Computed values

When an In atom (bonded to 6 O at 2.13 to 2.38 Å) in a-In<sub>2</sub>O<sub>3</sub> (defect-free, quenched sample 5) is calculated with r2SCAN meta-GGA (remark: such values missed their lab check, which had only other elements; a learned potential made the glass), the ¹¹⁵In NQCC (C_Q) is 167 MHz and the electric-field-gradient (EFG) asymmetry η is 0.21.